Relaxed structures from a DFT study of Ru at the coincidence interface of Cu(111) with O-terminated α-Al2O3(0001)

They can include metastable forms and reference structures, such as a clean host or a free molecule. Learned potentials proposed many of the starting structures, and made any amorphous part.

A periodic cell (Al32Cu89O60Ru, net moment 1.7 μB), relaxed in r2SCAN with the first 33 atoms held:
182
Lattice="8.8491 2.1896 0 -6.3208 6.5688 0 -5.0566 1.4597 24.2337" pbc="T T T"
Al -5.668 4.018 20.464
Al -1.266 5.081 20.464
Al -8.868 7.306 20.464
Al -4.425 8.388 20.479
Al -0.605 2.545 20.688
Al 3.775 3.622 20.688
Al -3.803 5.859 20.688
Al 0.632 6.928 20.709
O 2.323 3.228 21.606
O -3.418 7.313 21.606
O -5.859 8.053 21.606
O -2.062 2.115 21.668
O -4.718 2.909 21.668
O -0.275 4.017 21.669
O -2.702 4.812 21.668
O -5.242 5.409 21.669
O -1.436 9.169 21.669
O 1.787 5.976 21.751
O -7.97 6.215 21.751
O -0.77 6.404 21.751
Cu -3.16 3.279 22.769
Cu 0.541 5.309 23.058
Cu -6.769 5.469 23.058
Cu -0.724 7.817 23.058
Cu -5.756 3.238 23.263
Cu -1.898 5.547 23.263
Cu -8.148 7.62 23.263
Cu -0.692 3.242 23.363
Cu 1.855 3.245 23.362
Cu -4.363 5.435 23.363
Cu -5.639 7.639 23.362
Cu -10.747 7.728 23.363
Cu -3.169 7.71 23.362
Cu -3.159 3.269 0.864
Cu 0.627 1.123 1.05
Cu 3.125 1.054 1.047
Cu 1.937 3.252 1.044
Cu -0.651 3.275 1.056
Cu 4.441 3.285 1.054
Cu 6.926 3.285 1.063
Cu -4.418 5.438 1.054
Cu -1.895 5.425 1.058
Cu 0.649 5.453 1.135
Cu 3.19 5.477 1.063
Cu -0.645 7.638 1.134
Cu 1.894 7.667 1.136
Cu -0.632 0.365 3.14
Cu -1.901 2.548 3.098
Cu 0.64 2.549 3.102
Cu 3.177 2.518 3.096
Cu 5.7 2.535 3.14
Cu -3.167 4.694 3.092
Cu -0.639 4.723 3.139
Cu 1.922 4.714 3.134
Cu 4.453 4.718 3.095
Cu -4.439 6.902 3.1
Cu -1.911 6.891 3.131
Cu 3.166 6.902 3.143
Cu 0.636 6.91 3.176
Cu 1.904 1.786 5.135
Cu -0.616 1.808 5.18
Cu 4.445 1.792 5.165
Cu -4.417 3.957 5.189
Cu -1.899 3.985 5.19
Cu 0.626 3.992 5.169
Cu 3.184 3.97 5.163
Cu 5.721 3.985 5.186
Cu -5.68 6.157 5.182
Cu -3.168 6.151 5.16
Cu -0.638 6.178 5.2
Cu 1.905 6.155 5.205
Cu 0.659 8.367 5.203
Cu 0.666 1.024 7.207
Cu 1.87 3.242 7.168
Cu 4.467 3.255 7.221
Cu -4.409 5.393 7.246
Cu -3.132 7.625 7.168
Cu -0.589 7.652 7.243
Cu -1.845 1.045 7.277
Cu -3.147 3.232 7.273
Cu -0.636 3.248 7.257
Cu 0.61 5.436 7.253
Cu 3.154 5.398 7.267
Cu -1.896 5.451 7.257
Cu 1.929 7.588 7.26
Cu 3.103 2.581 9.139
Cu -4.272 6.862 9.235
Cu 0.599 2.382 9.257
Cu -1.894 2.453 9.332
Cu 1.766 4.641 9.298
Cu -3.089 4.688 9.326
Cu -0.671 4.684 9.34
Cu 4.384 4.712 9.337
Cu -6.839 6.774 9.315
Cu 0.664 6.881 9.334
Cu -1.815 7.02 9.267
Cu 5.708 2.578 9.369
Cu -5.628 4.641 9.359
Cu -2.347 6.098 11.344
Cu -1.043 1.214 11.389
Cu -3.485 1.908 11.437
Cu -1.713 3.692 11.386
Cu -4.197 4.357 11.432
Cu 2.85 4.808 11.377
Cu 0.359 5.448 11.396
Cu -5.043 6.938 11.445
Cu 2.063 7.424 11.405
Cu -0.434 7.834 11.364
Cu 0.902 3.09 11.469
Ru -2.834 8.709 11.476
O -3.492 7.324 12.688
O 0.405 1.589 12.834
O -2.057 2.158 12.828
O 4.808 2.668 12.806
O 2.456 3.195 12.821
O -0.289 3.979 12.814
O -2.755 4.865 12.835
O -5.173 5.467 12.847
O 1.704 5.939 12.789
O -0.767 6.526 12.804
O 0.944 8.355 12.78
O -4.705 2.878 12.865
Al -5.699 4.032 13.818
Al -1.26 5.124 13.809
Al -8.828 7.292 13.822
Al -4.466 8.392 13.865
Al -0.647 2.572 14.042
Al 0.629 6.935 14.024
Al 3.795 3.687 14.11
Al -3.797 5.797 14.083
O -3.516 1.741 15.044
O 0.894 2.85 15.044
O -1.652 3.75 15.036
O 2.759 4.841 15.049
O -6.696 5.035 15.035
O 0.109 5.474 15.037
O -2.268 6.141 15.027
O -4.795 7.016 15.033
O -7.468 7.657 15.037
O -0.387 8.121 15.023
O -3.048 8.745 15.032
O -4.322 4.359 15.06
Al -3.157 3.283 15.935
Al 1.248 4.389 15.939
Al -6.323 6.566 15.926
Al -1.893 7.667 15.931
Al -5.695 4.012 16.396
Al -1.267 5.113 16.385
Al -8.845 7.297 16.392
Al -4.423 8.397 16.411
O -2.183 2.274 17.245
O -4.525 2.94 17.247
O 2.24 3.376 17.242
O -0.105 4.046 17.248
O -2.774 4.636 17.244
O -5.35 5.555 17.246
O -3.256 7.319 17.24
O -5.939 7.917 17.236
O -1.505 9.013 17.244
O 1.647 5.734 17.26
O -7.688 6.225 17.253
O -0.918 6.653 17.25
Al -0.631 2.554 18.128
Al 3.792 3.646 18.131
Al -3.795 5.838 18.128
Al 0.629 6.933 18.141
Al -3.161 3.281 18.589
Al 1.267 4.376 18.601
Al -6.322 6.569 18.596
Al -1.901 7.657 18.597
O 0.748 2.867 19.426
O -4.757 6.873 19.426
O -2.946 8.86 19.426
O -3.677 1.784 19.456
O -1.607 3.581 19.456
O -4.199 4.476 19.455
O 2.822 4.698 19.454
O -6.838 5.075 19.483
O 0.23 5.568 19.484
O -2.396 6.149 19.452
O -7.38 7.753 19.451
O -0.349 7.957 19.482

A periodic cell (Al32Cu89O60Ru, net moment 0.4 μB), relaxed in r2SCAN with the first 33 atoms held:
182
Lattice="8.8491 2.1896 0 -6.3208 6.5688 0 -5.0566 1.4597 24.2337" pbc="T T T"
Al -5.668 4.018 20.464
Al -1.266 5.081 20.464
Al -8.868 7.306 20.464
Al -4.425 8.388 20.479
Al -0.605 2.545 20.688
Al 3.775 3.622 20.688
Al -3.803 5.859 20.688
Al 0.632 6.928 20.709
O 2.323 3.228 21.606
O -3.418 7.313 21.606
O -5.859 8.053 21.606
O -2.062 2.115 21.668
O -4.718 2.909 21.668
O -0.275 4.017 21.669
O -2.702 4.812 21.668
O -5.242 5.409 21.669
O -1.436 9.169 21.669
O 1.787 5.976 21.751
O -7.97 6.215 21.751
O -0.77 6.404 21.751
Cu -3.16 3.279 22.769
Cu 0.541 5.309 23.058
Cu -6.769 5.469 23.058
Cu -0.724 7.817 23.058
Cu -5.756 3.238 23.263
Cu -1.898 5.547 23.263
Cu -8.148 7.62 23.263
Cu -0.692 3.242 23.363
Cu 1.855 3.245 23.362
Cu -4.363 5.435 23.363
Cu -5.639 7.639 23.362
Cu -10.747 7.728 23.363
Cu -3.169 7.71 23.362
Cu -3.158 3.288 0.862
Cu 0.629 1.142 1.045
Cu 3.127 1.072 1.048
Cu 1.938 3.272 1.05
Cu -0.651 3.291 1.054
Cu 4.44 3.302 1.054
Cu 6.924 3.304 1.06
Cu -1.894 5.444 1.062
Cu -4.417 5.457 1.056
Cu 0.65 5.471 1.132
Cu 3.192 5.496 1.06
Cu -0.645 7.655 1.133
Cu 1.896 7.684 1.133
Cu -0.631 0.401 3.133
Cu -1.903 2.584 3.094
Cu 0.642 2.583 3.103
Cu 3.178 2.554 3.103
Cu 5.699 2.569 3.139
Cu -3.164 4.735 3.095
Cu -0.632 4.757 3.137
Cu 1.926 4.75 3.132
Cu 4.453 4.756 3.091
Cu -4.437 6.941 3.103
Cu -1.909 6.928 3.134
Cu 3.168 6.94 3.141
Cu 0.637 6.946 3.168
Cu 1.907 1.843 5.15
Cu 4.444 1.844 5.173
Cu -0.618 1.859 5.17
Cu -4.415 4.019 5.181
Cu -1.894 4.043 5.182
Cu 0.639 4.041 5.174
Cu 3.185 4.024 5.166
Cu 5.716 4.037 5.18
Cu -5.682 6.214 5.18
Cu -3.167 6.215 5.169
Cu -0.632 6.231 5.194
Cu 1.905 6.212 5.195
Cu 0.658 8.417 5.197
Cu 0.66 1.1 7.207
Cu -3.141 3.309 7.247
Cu -0.635 3.314 7.238
Cu 1.887 3.31 7.202
Cu 4.458 3.322 7.231
Cu -4.409 5.475 7.242
Cu -1.892 5.532 7.248
Cu 0.617 5.509 7.245
Cu 3.156 5.479 7.245
Cu -3.129 7.713 7.201
Cu -0.593 7.718 7.248
Cu -1.849 1.114 7.256
Cu 1.923 7.659 7.257
Cu 0.597 2.482 9.249
Cu 3.125 2.701 9.239
Cu -4.279 6.966 9.232
Cu -1.892 2.525 9.319
Cu 5.713 2.645 9.347
Cu -5.641 4.741 9.344
Cu -3.074 4.781 9.3
Cu -0.661 4.764 9.302
Cu 1.774 4.753 9.29
Cu 4.391 4.832 9.294
Cu -6.84 6.862 9.308
Cu 0.648 6.972 9.35
Cu -1.83 7.1 9.292
Cu -1.695 3.807 11.341
Cu -1.018 1.276 11.391
Cu -4.221 4.433 11.357
Cu 2.81 4.759 11.396
Cu 0.343 5.494 11.377
Cu -2.417 6.189 11.381
Cu -5.034 6.937 11.438
Cu 2.04 7.466 11.417
Cu -0.495 7.922 11.409
Ru -3.54 1.901 11.489
Cu 0.945 3.122 11.481
Cu -2.892 8.615 11.456
O 0.382 1.572 12.816
O -2.084 2.108 12.799
O 4.879 2.684 12.83
O 2.432 3.215 12.843
O -0.321 3.948 12.82
O -2.757 4.81 12.814
O 4.171 4.999 12.833
O -5.189 5.404 12.813
O 1.724 5.905 12.775
O -0.756 6.506 12.786
O -3.477 7.24 12.792
O 0.964 8.326 12.833
Al -5.693 4.016 13.824
Al -1.272 5.108 13.802
Al -4.436 8.376 13.818
Al -8.812 7.246 13.878
Al -3.797 5.824 14.033
Al 0.634 6.907 14.025
Al -0.611 2.575 14.075
Al 3.774 3.62 14.114
O 0.91 2.833 15.046
O -1.653 3.728 15.035
O -4.313 4.352 15.03
O 2.777 4.83 15.04
O -6.692 5.016 15.038
O 0.113 5.45 15.028
O -2.262 6.115 15.028
O -4.81 7.008 15.028
O -7.463 7.658 15.046
O -3.043 8.719 15.047
O -3.52 1.727 15.053
O -0.379 8.092 15.051
Al -3.162 3.276 15.931
Al 1.259 4.375 15.934
Al -6.318 6.554 15.927
Al -1.893 7.641 15.939
Al -5.691 4.005 16.393
Al -1.266 5.1 16.381
Al -8.85 7.29 16.417
Al -4.424 8.381 16.393
O -4.524 2.934 17.245
O 2.242 3.365 17.238
O -0.102 4.037 17.244
O -2.775 4.627 17.241
O -5.348 5.545 17.245
O -3.257 7.309 17.241
O -5.938 7.908 17.239
O -2.183 2.268 17.252
O 1.65 5.725 17.255
O -7.685 6.216 17.257
O -0.918 6.638 17.255
O -1.507 9.001 17.255
Al -0.627 2.547 18.128
Al 3.789 3.64 18.131
Al -3.794 5.83 18.128
Al 0.63 6.923 18.141
Al -3.159 3.277 18.589
Al 1.268 4.37 18.597
Al -6.32 6.566 18.597
Al -1.902 7.653 18.601
O 0.749 2.864 19.426
O -4.757 6.869 19.427
O -2.946 8.857 19.428
O -3.678 1.782 19.456
O -1.606 3.579 19.456
O -4.198 4.473 19.455
O 2.822 4.695 19.453
O -6.837 5.072 19.483
O 0.233 5.564 19.483
O -2.396 6.144 19.454
O -7.379 7.75 19.453
O -0.348 7.954 19.483

A periodic cell (Al32Cu89O60Ru, net moment 1.8 μB), relaxed in r2SCAN with the first 33 atoms held:
182
Lattice="8.8491 2.1896 0 -6.3208 6.5688 0 -5.0566 1.4597 24.2337" pbc="T T T"
Al -5.668 4.018 20.464
Al -1.266 5.081 20.464
Al -8.868 7.306 20.464
Al -4.425 8.388 20.479
Al -0.605 2.545 20.688
Al 3.775 3.622 20.688
Al -3.803 5.859 20.688
Al 0.632 6.928 20.709
O 2.323 3.228 21.606
O -3.418 7.313 21.606
O -5.859 8.053 21.606
O -2.062 2.115 21.668
O -4.718 2.909 21.668
O -0.275 4.017 21.669
O -2.702 4.812 21.668
O -5.242 5.409 21.669
O -1.436 9.169 21.669
O 1.787 5.976 21.751
O -7.97 6.215 21.751
O -0.77 6.404 21.751
Cu -3.16 3.279 22.769
Cu 0.541 5.309 23.058
Cu -6.769 5.469 23.058
Cu -0.724 7.817 23.058
Cu -5.756 3.238 23.263
Cu -1.898 5.547 23.263
Cu -8.148 7.62 23.263
Cu -0.692 3.242 23.363
Cu 1.855 3.245 23.362
Cu -4.363 5.435 23.363
Cu -5.639 7.639 23.362
Cu -10.747 7.728 23.363
Cu -3.169 7.71 23.362
Cu -3.165 3.285 0.864
Cu 0.622 1.137 1.046
Cu 3.121 1.069 1.047
Cu 1.933 3.267 1.048
Cu -0.657 3.289 1.052
Cu 4.435 3.298 1.055
Cu 6.919 3.299 1.06
Cu -1.9 5.44 1.059
Cu -4.423 5.453 1.054
Cu 0.645 5.467 1.134
Cu 3.186 5.491 1.06
Cu -0.65 7.652 1.134
Cu 1.889 7.679 1.132
Cu -0.645 0.389 3.131
Cu 3.166 2.546 3.103
Cu -1.917 2.577 3.089
Cu 0.629 2.574 3.097
Cu 5.688 2.562 3.14
Cu -3.18 4.731 3.093
Cu 1.915 4.74 3.132
Cu 4.441 4.748 3.094
Cu -0.647 4.751 3.135
Cu -4.45 6.933 3.1
Cu -1.922 6.921 3.135
Cu 3.154 6.93 3.138
Cu 0.625 6.937 3.174
Cu 1.889 1.832 5.143
Cu -0.64 1.845 5.158
Cu 4.428 1.835 5.176
Cu -4.433 4.008 5.183
Cu -1.922 4.035 5.173
Cu 0.618 4.031 5.162
Cu 3.173 4.012 5.169
Cu 5.698 4.027 5.187
Cu -5.7 6.197 5.173
Cu -3.188 6.208 5.172
Cu -0.653 6.22 5.197
Cu 1.891 6.196 5.198
Cu 0.638 8.407 5.203
Cu 0.634 1.076 7.184
Cu -0.672 3.306 7.204
Cu 1.861 3.301 7.184
Cu 4.44 3.308 7.245
Cu -4.434 5.462 7.249
Cu -1.924 5.518 7.248
Cu 0.592 5.49 7.239
Cu -3.151 7.705 7.204
Cu -1.87 1.099 7.263
Cu -3.168 3.3 7.257
Cu 3.138 5.462 7.258
Cu 1.898 7.637 7.254
Cu -0.619 7.695 7.256
Cu 0.53 2.473 9.178
Cu 3.074 2.687 9.237
Cu -4.319 6.974 9.226
Cu -1.928 2.507 9.318
Cu 5.696 2.611 9.337
Cu -0.708 4.736 9.296
Cu 1.751 4.74 9.29
Cu -3.12 4.776 9.326
Cu 4.395 4.801 9.311
Cu -6.865 6.831 9.304
Cu -1.864 7.082 9.32
Cu -5.648 4.718 9.357
Cu 0.622 6.944 9.362
Cu 2.927 4.555 11.33
Cu -0.999 1.256 11.39
Cu -3.462 1.834 11.376
Cu 1.074 2.95 11.366
Cu -1.746 3.692 11.394
Cu -4.24 4.261 11.407
Cu -2.459 6.099 11.379
Cu -5.013 6.868 11.45
Cu 2.035 7.432 11.42
Cu -0.473 7.95 11.432
Cu -2.824 8.543 11.423
Ru 0.318 5.418 11.503
O 0.426 1.604 12.801
O -2.001 2.185 12.839
O 2.432 3.224 12.806
O -0.293 4.035 12.76
O 4.141 5.045 12.814
O -5.216 5.396 12.811
O 1.658 5.941 12.805
O -0.717 6.475 12.842
O -3.466 7.215 12.796
O 0.976 8.338 12.847
O -1.441 9.199 12.783
O -2.752 4.816 12.859
Al -5.673 3.989 13.825
Al -8.837 7.303 13.809
Al -4.412 8.385 13.809
Al -1.303 5.102 13.878
Al 3.806 3.632 14.029
Al -3.809 5.826 14.038
Al -0.62 2.522 14.072
Al 0.638 6.96 14.113
O -3.52 1.738 15.028
O 0.904 2.842 15.026
O -1.627 3.721 15.046
O -4.309 4.359 15.042
O 2.776 4.821 15.024
O -6.674 5.013 15.049
O -4.81 7.018 15.027
O -7.468 7.637 15.048
O -3.041 8.738 15.027
O 0.116 5.459 15.05
O -2.267 6.123 15.052
O -0.39 8.117 15.053
Al -3.158 3.273 15.924
Al 1.269 4.372 15.932
Al -6.312 6.558 15.936
Al -1.902 7.662 15.94
Al -5.685 4.003 16.394
Al -1.259 5.106 16.417
Al -8.847 7.29 16.391
Al -4.423 8.387 16.383
O -2.182 2.267 17.244
O -4.521 2.933 17.243
O 2.244 3.365 17.234
O -2.773 4.626 17.247
O -5.345 5.547 17.249
O -3.257 7.316 17.239
O -5.934 7.912 17.236
O -0.096 4.035 17.253
O 1.654 5.725 17.256
O -7.684 6.218 17.256
O -0.915 6.648 17.263
O -1.503 9.008 17.251
Al -0.628 2.544 18.128
Al 3.791 3.64 18.128
Al -3.792 5.835 18.129
Al 0.637 6.928 18.144
Al -3.16 3.277 18.587
Al 1.269 4.369 18.599
Al -6.319 6.566 18.598
Al -1.899 7.657 18.601
O 0.75 2.863 19.427
O -4.756 6.871 19.427
O -2.946 8.859 19.427
O -3.677 1.782 19.456
O -1.606 3.579 19.455
O -4.197 4.473 19.455
O 2.823 4.696 19.452
O -6.836 5.073 19.484
O 0.234 5.565 19.484
O -2.395 6.147 19.453
O -7.379 7.75 19.452
O -0.347 7.956 19.485

A periodic cell (Al32Cu89O60Ru, net moment 0.1 μB), relaxed in r2SCAN with the first 33 atoms held:
182
Lattice="8.8491 2.1896 0 -6.3208 6.5688 0 -5.0566 1.4597 24.2337" pbc="T T T"
Al -5.668 4.018 20.464
Al -1.266 5.081 20.464
Al -8.868 7.306 20.464
Al -4.425 8.388 20.479
Al -0.605 2.545 20.688
Al 3.775 3.622 20.688
Al -3.803 5.859 20.688
Al 0.632 6.928 20.709
O 2.323 3.228 21.606
O -3.418 7.313 21.606
O -5.859 8.053 21.606
O -2.062 2.115 21.668
O -4.718 2.909 21.668
O -0.275 4.017 21.669
O -2.702 4.812 21.668
O -5.242 5.409 21.669
O -1.436 9.169 21.669
O 1.787 5.976 21.751
O -7.97 6.215 21.751
O -0.77 6.404 21.751
Cu -3.16 3.279 22.769
Cu 0.541 5.309 23.058
Cu -6.769 5.469 23.058
Cu -0.724 7.817 23.058
Cu -5.756 3.238 23.263
Cu -1.898 5.547 23.263
Cu -8.148 7.62 23.263
Cu -0.692 3.242 23.363
Cu 1.855 3.245 23.362
Cu -4.363 5.435 23.363
Cu -5.639 7.639 23.362
Cu -10.747 7.728 23.363
Cu -3.169 7.71 23.362
Cu -3.154 3.274 0.863
Cu 0.632 1.127 1.047
Cu 3.13 1.057 1.047
Cu 1.942 3.254 1.043
Cu -0.648 3.279 1.054
Cu 4.445 3.289 1.053
Cu 6.928 3.289 1.062
Cu -4.413 5.442 1.052
Cu -1.89 5.429 1.059
Cu 0.654 5.458 1.131
Cu 3.196 5.48 1.058
Cu -0.64 7.642 1.135
Cu 1.899 7.669 1.133
Cu -0.624 0.37 3.132
Cu 3.187 2.526 3.097
Cu 5.706 2.542 3.142
Cu -1.893 2.557 3.095
Cu 0.649 2.554 3.096
Cu -3.158 4.708 3.092
Cu -0.626 4.732 3.134
Cu 1.933 4.719 3.125
Cu 4.464 4.729 3.09
Cu -4.429 6.909 3.099
Cu -1.904 6.902 3.133
Cu 3.177 6.907 3.136
Cu 0.645 6.917 3.173
Cu 1.92 1.796 5.133
Cu -0.605 1.814 5.166
Cu 4.456 1.806 5.177
Cu -4.396 3.975 5.185
Cu -1.883 4.004 5.181
Cu 0.648 3.999 5.158
Cu 3.205 3.984 5.156
Cu 5.734 3.998 5.186
Cu -5.67 6.161 5.169
Cu -3.155 6.173 5.173
Cu -0.629 6.194 5.194
Cu 1.92 6.165 5.191
Cu 0.668 8.377 5.202
Cu 0.685 1.021 7.18
Cu -0.614 3.258 7.221
Cu 1.915 3.254 7.161
Cu 4.488 3.275 7.237
Cu -4.393 5.414 7.248
Cu 3.182 5.425 7.244
Cu 0.619 5.456 7.22
Cu -3.115 7.659 7.202
Cu -1.826 1.06 7.267
Cu -3.117 3.252 7.268
Cu -1.881 5.473 7.263
Cu 1.936 7.596 7.253
Cu -0.58 7.666 7.255
Cu 0.67 2.397 9.169
Cu 3.158 2.639 9.224
Cu 1.782 4.696 9.223
Cu -4.247 6.889 9.249
Cu -1.85 2.465 9.327
Cu -5.63 4.674 9.349
Cu -3.072 4.711 9.324
Cu -0.654 4.657 9.308
Cu 4.418 4.771 9.333
Cu -6.808 6.803 9.299
Cu -1.803 7.035 9.298
Cu 5.751 2.588 9.358
Cu 0.655 6.91 9.352
Cu -1.116 1.164 11.372
Cu 0.675 3.062 11.374
Cu -1.828 3.689 11.403
Cu 5.306 3.983 11.409
Cu -4.253 4.349 11.399
Cu 0.205 5.472 11.366
Cu -2.492 6.144 11.355
Cu -5.071 6.936 11.444
Cu 2.028 7.421 11.41
Cu -0.526 7.894 11.435
Ru 2.713 4.663 11.473
Cu -2.87 8.599 11.465
O 1.776 5.877 12.696
O 0.414 1.6 12.784
O -2.05 2.148 12.815
O 2.455 3.256 12.786
O -0.293 3.979 12.827
O -2.762 4.829 12.821
O -5.196 5.425 12.843
O -0.725 6.503 12.83
O -3.482 7.26 12.792
O 0.98 8.305 12.831
O 4.117 5.044 12.857
O -1.471 9.203 12.862
Al -1.274 5.11 13.813
Al -8.833 7.291 13.817
Al -4.448 8.387 13.817
Al -5.674 4.043 13.867
Al -0.644 2.564 14.033
Al -3.796 5.844 14.036
Al 3.83 3.629 14.112
Al 0.587 6.953 14.091
O 0.901 2.846 15.019
O -1.648 3.742 15.039
O 2.771 4.83 15.037
O -6.708 5.016 15.038
O 0.119 5.465 15.039
O -2.262 6.129 15.033
O -4.815 7.021 15.031
O -7.467 7.653 15.031
O -3.06 8.739 15.036
O -3.511 1.751 15.059
O -4.311 4.372 15.055
O -0.39 8.127 15.064
Al -3.154 3.29 15.938
Al 1.257 4.375 15.932
Al -6.326 6.566 15.925
Al -1.905 7.66 15.939
Al -5.692 4.005 16.413
Al -1.267 5.109 16.387
Al -8.849 7.3 16.397
Al -4.432 8.389 16.389
O 2.239 3.369 17.235
O -0.103 4.041 17.245
O -2.774 4.634 17.248
O -5.352 5.553 17.245
O -3.262 7.318 17.238
O -5.942 7.916 17.235
O -2.183 2.274 17.252
O -4.524 2.938 17.251
O 1.647 5.729 17.26
O -7.688 6.223 17.255
O -0.921 6.648 17.256
O -1.509 9.01 17.251
Al -0.63 2.552 18.128
Al 3.788 3.642 18.131
Al -3.796 5.838 18.128
Al 0.628 6.931 18.142
Al -3.16 3.279 18.592
Al 1.265 4.373 18.598
Al -6.323 6.57 18.596
Al -1.902 7.657 18.599
O 0.748 2.866 19.425
O -4.758 6.872 19.425
O -2.948 8.859 19.427
O -3.678 1.783 19.458
O -1.606 3.581 19.457
O -4.199 4.476 19.455
O 2.821 4.697 19.453
O -6.838 5.074 19.483
O 0.23 5.567 19.483
O -2.397 6.148 19.453
O -7.38 7.753 19.453
O -0.349 7.956 19.483

A periodic cell (Al32Cu90O60Ru, net moment 1.5 μB), relaxed in r2SCAN with the first 33 atoms held:
183
Lattice="8.8491 2.1896 0 -6.3208 6.5688 0 -5.0566 1.4597 24.2337" pbc="T T T"
Al -5.668 4.018 20.464
Al -1.266 5.081 20.464
Al -8.868 7.306 20.464
Al -4.425 8.388 20.479
Al -0.605 2.545 20.688
Al 3.775 3.622 20.688
Al -3.803 5.859 20.688
Al 0.632 6.928 20.709
O 2.323 3.228 21.606
O -3.418 7.313 21.606
O -5.859 8.053 21.606
O -2.062 2.115 21.668
O -4.718 2.909 21.668
O -0.275 4.017 21.669
O -2.702 4.812 21.668
O -5.242 5.409 21.669
O -1.436 9.169 21.669
O 1.787 5.976 21.751
O -7.97 6.215 21.751
O -0.77 6.404 21.751
Cu -3.16 3.279 22.769
Cu 0.541 5.309 23.058
Cu -6.769 5.469 23.058
Cu -0.724 7.817 23.058
Cu -5.756 3.238 23.263
Cu -1.898 5.547 23.263
Cu -8.148 7.62 23.263
Cu -0.692 3.242 23.363
Cu 1.855 3.245 23.362
Cu -4.363 5.435 23.363
Cu -5.639 7.639 23.362
Cu -10.747 7.728 23.363
Cu -3.169 7.71 23.362
Cu -3.198 3.325 0.847
Cu 3.081 1.11 1.025
Cu 0.592 1.178 1.029
Cu -0.689 3.329 1.033
Cu 1.903 3.311 1.049
Cu 4.402 3.337 1.039
Cu 6.883 3.34 1.035
Cu -4.453 5.492 1.046
Cu 3.155 5.53 1.049
Cu -1.932 5.48 1.053
Cu 0.613 5.505 1.123
Cu -0.683 7.689 1.12
Cu 1.855 7.721 1.119
Cu -1.988 2.659 3.046
Cu -0.712 0.472 3.097
Cu 3.107 2.624 3.082
Cu 5.621 2.642 3.104
Cu 0.564 2.654 3.071
Cu -3.243 4.812 3.073
Cu -0.708 4.827 3.11
Cu 1.853 4.82 3.113
Cu 4.375 4.829 3.064
Cu -4.512 7.014 3.075
Cu -1.986 7.002 3.109
Cu 0.56 7.013 3.146
Cu 3.09 7.012 3.111
Cu -0.748 1.969 5.105
Cu 1.797 1.95 5.107
Cu 4.335 1.951 5.143
Cu -4.533 4.133 5.137
Cu -2.017 4.149 5.13
Cu 0.53 4.142 5.132
Cu 3.078 4.131 5.136
Cu 5.588 4.149 5.13
Cu -5.798 6.324 5.131
Cu -3.276 6.326 5.137
Cu 0.53 8.522 5.147
Cu -0.746 6.327 5.163
Cu 1.797 6.315 5.159
Cu 0.487 1.268 7.118
Cu -2.042 1.263 7.168
Cu 1.764 3.448 7.151
Cu -3.312 3.461 7.191
Cu -0.784 3.468 7.153
Cu 4.302 3.461 7.199
Cu -4.553 5.63 7.184
Cu -2.052 5.644 7.209
Cu 0.491 5.639 7.194
Cu 3.034 5.621 7.203
Cu -3.277 7.848 7.161
Cu -0.76 7.823 7.206
Cu 1.754 7.811 7.171
Cu -4.586 7.188 9.132
Cu -2.07 2.765 9.184
Cu 0.452 2.776 9.161
Cu 2.98 2.801 9.229
Cu -5.859 4.945 9.195
Cu 1.691 4.933 9.219
Cu -0.807 4.984 9.243
Cu -7.121 7.115 9.164
Cu 5.498 2.731 9.252
Cu -3.298 4.92 9.323
Cu 4.287 4.957 9.314
Cu 0.453 7.133 9.297
Cu -2.062 7.157 9.264
Cu -2.097 1.35 11.13
Cu 0.386 1.353 11.113
Cu -4.635 5.894 11.098
Cu -0.904 3.521 11.155
Cu -7.076 5.717 11.245
Cu 2.866 5.669 11.164
Cu -3.363 7.983 11.216
Cu 1.551 3.518 11.31
Cu 4.161 3.486 11.313
Cu -2.089 5.85 11.332
Cu 0.413 5.656 11.361
Cu -0.775 7.96 11.468
Ru -3.457 3.614 11.933
O -4.88 5.045 12.714
O -2.149 2.265 12.817
O 1.739 5.975 12.784
O -7.895 6.199 12.838
O -0.718 6.476 12.809
O 2.455 3.142 12.88
O -0.173 3.927 12.859
O -2.56 4.855 12.945
O 4.09 4.853 12.878
O -3.475 7.116 12.86
O -5.968 8.016 12.929
O -1.472 9.117 12.895
Al -8.852 7.315 13.833
Al -4.444 8.296 13.803
Al -5.702 3.921 13.864
Al -1.078 5.073 13.887
Al -0.577 2.536 14.046
Al 0.676 6.97 14.027
Al 3.783 3.499 14.136
Al -3.721 5.81 14.124
O -4.272 4.308 15.036
O -6.633 5.015 15.014
O -7.474 7.649 15.048
O -3.523 1.714 15.074
O 0.935 2.794 15.074
O -1.586 3.71 15.071
O 2.805 4.78 15.072
O 0.201 5.476 15.073
O -2.187 6.083 15.08
O -4.789 6.95 15.063
O -0.352 8.096 15.064
O -3.044 8.654 15.093
Al -3.12 3.251 15.949
Al -6.314 6.549 15.931
Al 1.29 4.335 15.954
Al -1.856 7.624 15.963
Al -5.664 3.984 16.414
Al -1.241 5.089 16.425
Al -8.832 7.272 16.4
Al -4.402 8.357 16.401
O -2.167 2.249 17.262
O -4.502 2.92 17.264
O 2.257 3.342 17.262
O -0.078 4.025 17.268
O -2.758 4.611 17.261
O -5.334 5.527 17.256
O 1.676 5.712 17.272
O -7.668 6.201 17.257
O -0.895 6.627 17.285
O -3.236 7.29 17.265
O -5.923 7.891 17.25
O -1.484 8.988 17.269
Al -0.614 2.533 18.133
Al 3.806 3.624 18.136
Al -3.783 5.818 18.137
Al 0.653 6.915 18.149
Al -3.151 3.267 18.598
Al 1.281 4.361 18.608
Al -6.31 6.559 18.598
Al -1.891 7.645 18.611
O 0.755 2.858 19.436
O -4.751 6.864 19.434
O -2.937 8.851 19.439
O -3.672 1.777 19.465
O -1.599 3.574 19.463
O -4.191 4.467 19.464
O 2.83 4.691 19.462
O -6.831 5.07 19.49
O 0.243 5.558 19.494
O -2.39 6.139 19.466
O -7.372 7.743 19.458
O -0.34 7.951 19.493
